Ti₂Nb₂WRu₃ in P4mm, #99 | SevenNet-0 (machine-learned potential) (remark: without LO-TO splitting) | highest optical phonon frequency at Γ: 250 cm^-1
Sr2Sb3AsP2 in P1 | PET-OMat-S (machine-learned potential) (remark: without LO-TO splitting) | highest optical phonon frequency at Γ: 414 cm^-1
rock-salt TaC in Fm-3m, +0.8% biaxial strain in the (001) plane | MACE-MPA-0 (machine-learned potential) (remark: without LO-TO splitting) | highest optical phonon frequency at Γ: 451 cm^-1
Y₆CSb₂S₃ in C2/m, #12 | MACE-MPA-0 (machine-learned potential) (remark: without LO-TO splitting) | highest optical phonon frequency at Γ: 448 cm^-1
Pd9AuSn2 in P4/mmm | HSE (remark: without LO-TO splitting) | highest optical phonon frequency at Γ: 202 cm^-1
CeCoAs₂ in P4/nmm, #129 | PET-OMat-S (machine-learned potential) (remark: without LO-TO splitting) | highest optical phonon frequency at Γ: 256 cm^-1
CdScBi in P4/nmm, #129 | MACE-MPA-0 (machine-learned potential) (remark: without LO-TO splitting) | highest optical phonon frequency at Γ: 184 cm^-1
In2Al5P4As3 in R3m | PET-MAD-S 1.6 (machine-learned potential) (remark: without LO-TO splitting) | highest optical phonon frequency at Γ: 449 cm^-1
Mg₂ScMoO₆ in C2/m, #12 | MACE-MPA-0 (machine-learned potential) (remark: without LO-TO splitting) | highest optical phonon frequency at Γ: 743 cm^-1
Fe₅Ni₆Al in Immm, #71 | GGA-PBEsol (remark: without LO-TO splitting) | highest optical phonon frequency at Γ: 347 cm^-1
Ag₂ZnBr₂I₂ in P1, #1 | PET-OMat-S (machine-learned potential) (remark: without LO-TO splitting) | highest optical phonon frequency at Γ: 189 cm^-1
Hf₂Pd₂GaBi in P4̄m2, #115 | PET-OMat-S+D3(BJ) (machine-learned potential) (remark: without LO-TO splitting) | highest optical phonon frequency at Γ: 196 cm^-1
Co₂Pt₇ in Fmmm, #69 | PET-OMat-S (machine-learned potential) (remark: without LO-TO splitting) | highest optical phonon frequency at Γ: 207 cm^-1
YNi4Cd in F-43m | PET-OMat-S (machine-learned potential) (remark: without LO-TO splitting) | highest optical phonon frequency at Γ: 292 cm^-1
MgBi2O6 in C2/m | CHGNet 0.3.0+D3(BJ) (machine-learned potential) (remark: without LO-TO splitting) | highest optical phonon frequency at Γ: 628 cm^-1
Sc₅Co₄Ge in P4/mmm, #123 | GGA-PBEsol (remark: without LO-TO splitting) | highest optical phonon frequency at Γ: 315 cm^-1
Pb2Cd3SnSe6 in P3m1 | PET-OMAD-S (machine-learned potential) (remark: without LO-TO splitting) | highest optical phonon frequency at Γ: 158 cm^-1
MnNiSn in F4̄3m, #216 | r²SCAN (remark: without LO-TO splitting) | highest optical phonon frequency at Γ: 220 cm^-1
LaTiNbO₆ in P3̄1c, #163 | SevenNet-l3i5 (machine-learned potential) (remark: without LO-TO splitting) | highest optical phonon frequency at Γ: 693 cm^-1
NbNi₃ in P6₃/mmc, #194 | SevenNet-0 (machine-learned potential) (remark: without LO-TO splitting) | highest optical phonon frequency at Γ: 253 cm^-1
Zr₄C₂PSe in P6̄m2, #187 | HSE (remark: without LO-TO splitting) | highest optical phonon frequency at Γ: 535 cm^-1
ordered MnSe₀.₇₅S₀.₂₅ in P4̄3m, #215 | SevenNet-0 (machine-learned potential) (remark: not the ground state; without LO-TO splitting) | highest optical phonon frequency at Γ: 266 cm^-1
Sr₂Ag₂MnO₂Se₂ in I4/mmm, #139 | MACE-MPA-0 (machine-learned potential) (remark: without LO-TO splitting) | highest optical phonon frequency at Γ: 414 cm^-1
MgIn₃ in Pm3̄m, #221 | DFT-LDA (remark: without LO-TO splitting) | highest optical phonon frequency at Γ: 176 cm^-1